Computed values

- cubic Sc2OsIr [No. 225]: DFT-r2SCAN reflection dip wavelength λ_dip 450 nm, reflectivity at the dip 40 %
- Mg3Cu5 [P4/mmm]: DFT-r2SCAN reflection dip wavelength λ_dip 540 nm, reflectivity at the dip 60 %
- orthorhombic CuS [Cmcm]: DFT-r2SCAN reflection dip wavelength λ_dip 660 nm, reflectivity at the dip 11 %
- TaNbAuC [R3m]: DFT-r2SCAN reflection dip wavelength λ_dip 410 nm, reflectivity at the dip 46 %